VCoNi2Si5 [Imm2, #44]; PET-OMat-S (machine-learned potential); bulk modulus: 154 GPa
InAlPSb [P2221]; PET-OMat-S (machine-learned potential); bulk modulus: 53 GPa